Calculated properties

[HSE06-D3(BJ)//r²SCAN+rVV10] Si₀.₇₅Ge₀.₂₅(001) 2×1 surface with spectator H adatoms away from the reaction site, reaction Ge2H6(g) → GeH3* + GeH3* (dissociative adsorption) at the two atoms of one dimer (bare Si and bare Si), surface supercell of 2.41 nm² (remark: r2SCAN+rVV10 missed its lab check on barriers; a lower path may exist; a structure isn't fully relaxed; one random arrangement of the alloy): Ea from the adsorbed state = 0.91 eV, apparent barrier referenced to separated reactants = 0.21 eV, max(Ej − Ei) over all states i and later states j of the reaction path = 0.91 eV
[r2SCAN meta-GGA] argutite (GeO₂), nickel dopant on a germanium site, M_tot = 1 μ_B at q = -1, M_tot = 2 μ_B at q = -2: configuration-coordinate difference ΔQ between the q = -1 and q = -2 equilibrium geometries = 1.09 amu^½ Å, maximum displacement of any atom between the q = -1 and q = -2 geometries = 0.10 Å
[LC-ωPBE] a Ga dangling bond (backed by three N) near the interface of SiO2 on the polar faces of Al0.25Ga0.75N, 0.6 Å into the Al0.25Ga0.75N from interface 1, the metal face, (0001), of Al0.25Ga0.75N against SiO2, total charge 0, reaction: among the atoms of Ga• + H2O, a step that breaks Ga-O and O-H and forms Al-O, Ga-H, Ga-O and Ga-O (remark: one path at one site in one model; an end point may not be fully relaxed; may include a change elsewhere in the stack; the end is hardly a minimum; the products have a lower arrangement; not checked against measurements): energy change from the isolated neutral dangling bond and gaseous H₂O to the final state = 0.46 eV
[ωB97X-D3(BJ)] gas-phase product complex Ti(CH₃CH(CH₃)O)3(SiH₃)·CH₃CH(CH₃)OH from the silylation Ti(CH₃CH(CH₃)O)4 + SiH₄, singlet state: H–O separation for the bond created by the reaction = 0.97 Å, H-O MBO (bond formed on reaction) = 0.91
[DFT (PBEsol)] amorphous Si₃N₄ with surface NH₂ (4.3 nm⁻²) and NH (4.3 nm⁻²), band of the antisymmetric N-H stretch of hydrogen-bonded NH2 bonded to Si (one mode per cell) at the reacting site after the step N-H* + Hf(NMe2)4 → N-Hf(NMe2)3* + HNMe2, simulation cell of 1.2 nm² (remark: one small patch, and a learned potential made the glass; the product may have lower forms): d_avg of the bonds involved in the stretching mode = 1.018 Å
[RPBE ΔSCF on r²SCAN+rVV10 geometries] pristine (010) facet of Pnma NiSi (smallest lattice constant b), surface Ni atom (bonded to 4 Si, and to C and Co of the adsorbate; 0.1 Å above the adsorbate-free surface's top heavy atom) beside intact adsorbed CoCp(CO)2, 0.89 nm⁻² coverage (remark: its lab check passed, but had no case like this; the thin slab distorts; the surface is metastable, as it has a lower form; partly dissociated, with a bond stretched by over 18%; its calibration, in a metal, may not carry over): EB(Ni 2p3/2) (EF = 0, calibrated to one experimental line) = 853.02 eV
[CCSD(T) with measured sublimation enthalpies and rev-vdW-DF2's formation energy of the solid] reaction Ni(CH₂CHCH₂)₂(g) + 4 SiH₂I₂(g) → NiSi₂(s) + 2 SiI₄(g) + 2 CH₃CHCH₂(g) + 3 H₂(g): enthalpy of reaction at 298 K = -2.96 eV
[ωB97M-V/SMD//B3LYP-D4] attack of H₂O₂ on the oxidized molybdenum nitride surface model MoO₂(OH)-NHMoO₂OH in water that cleaves Mo–N and leaves O–O intact, pathway with the entering group first bound to the metal, at 1 M etchant with 3 more explicit waters (remark: this method missed its lab check; the metal has fewer neighbors than in many solids, so may react far more easily than its film; the metal may hold too few waters; ωB97M-V's barriers on metals are below measured ones; forms with a further bridge, which can be much lower, were left out): gas-phase electronic term ΔE‡_gas of the Gibbs energy of activation at 25 °C = 41.8 kJ mol⁻¹, continuum solvation term of the activation Gibbs energy ΔG‡ at 25 °C = -12.3 kJ mol⁻¹, zero-point vibrational energy (ZPVE) contribution to the Gibbs energy of activation at 25 °C = -9.7 kJ mol⁻¹, thermal enthalpy term ΔH‡_therm of the Gibbs energy of activation at 25 °C = -2.0 kJ mol⁻¹, contribution of the entropy of activation to ΔG‡ at 25 °C (−TΔS‡) = 2.9 kJ mol⁻¹
[r²SCAN+rVV10] α-Al₂O₃(0001) (hydroxylated, bridging OH: 15.3 nm⁻²), band of the symmetric C-H stretch of CH2 bonded to two C (one mode per cell) at the reacting site after the step Ru(chd)(CO)3 → Ru(chd)(CO)2* + CO (chd = 1,3-cyclohexadiene), simulation cell of 1.4 nm² (remark: the product may have lower forms): d_avg of the bonds involved in the stretching mode = 1.098 Å, axial component of the bond's Cartesian interatomic force constant = 28.4 eV/Å²
[r2SCAN meta-GGA] Al3 Nb1 in I4/mmm, No. 139, D0₂₂, shear (110)/[11̄1], all other stress components relaxed: strain energy at 1.4% shear strain = 1.0 meV per atom, strain energy at 3.5% shear strain = 6.3 meV per atom, strain energy at 7% shear strain = 24.7 meV per atom, strain energy at 10.5% shear strain = 54.7 meV per atom, strain energy at 14% shear strain = 94.6 meV per atom, strain energy at 17.5% shear strain = 142.2 meV per atom
[r2SCAN meta-GGA] amorphous In-Ga-Zn-O (In:Ga:Zn = 1:3:6), O atom (bonded to 1 Ga and 3 Zn; 3.12 Å from the defect) at an O vacancy holding one H (charge +1; as H on metal; the missing O was bonded to 4 Zn; nearest metals Zn at 2.0 Å, Zn at 2.0 Å, Zn at 2.9 Å, Zn at 2.9 Å and Zn at 3.3 Å) (remark: such values missed their lab check; a learned potential made the glass): NQCC C_Q for ¹⁷O = -1.96 MHz, asymmetry parameter of the nuclear quadrupole interaction = 0.56
[r2SCAN meta-GGA] Al1 Ru1 in Pm3̄m, No. 221, C-H interstitial pair, CsCl structure type, 108-site supercell model, r = 3.38 Å, 1 common host neighbor, C next to 2 Al and 4 Ru, H next to 2 Ru and 2 Al (remark: not checked against measurements): binding energy (positive for attraction) = -0.023 eV
[TASK on r²SCAN+rVV10 geometries] orthorhombic (Pca2_1) Hf₀.₅Zr₀.₅O₂(001) ferroelectric capacitor with O-terminated IrO₂(100) electrodes at zero bias, 8 cation planes thick, ordered alloy, rutile IrO2 strained to fit the film, abrupt single-domain model, polarization counted from cubic fluorite, with 1/2 O added and 1/2 H added for each outermost cation at its top interface, polarized away from the top interface (remark: not checked against measurements; the reference film became distorted at an interface): change in electron barrier height at the top interface relative to the stoichiometric interface = 0.23 eV
[PBEsol on HSE06 geometries] wurtzite ZnO in P63mc, Ir on Zn's site, charge 0, spin 3/2, about C3v symmetry, nucleus: O with 4 Zn at 1.96 to 1.98 Å, 4.94 Å from the atom with the most spin, mean of 3 alike: Fermi contact hyperfine coupling a_iso of ¹⁷O = -2.00 MHz, electron–nuclear dipolar coupling constant T for ¹⁷O (A∥ = A_iso + 2T) = -0.20 MHz, ¹⁷O quadrupole coupling constant = 0.28 MHz, net spin within the atom's Voronoi cell = 0.004 electrons
[LAK on r²SCAN geometries] amorphous In-Ga-Zn-O (In:Ga:Zn = 1:2:1), Zn atom (bonded to 5 O; 3.97 Å from the defect) at an O vacancy (charge 0; the missing O was bonded to 1 In and 2 Ga; nearest metals Ga at 1.6 Å, In at 1.9 Å, Ga at 2.4 Å, Zn at 2.8 Å and In at 3.6 Å) (remark: such values missed their lab check; a learned potential made the glass): C_Q(⁶⁷Zn) = 12.3 MHz
[PBE0-D3(BJ)//ωB97X-D3(BJ)] gaseous InBr3(C2H4), name: tribromo(ethylene)indium (remark: not checked against measurements; another form is lower in this method): AEA (anion consists of loosely bound fragments) = 2.06 eV, vertical detachment energy (VDE) of the anion as a loosely bound fragment complex = 3.36 eV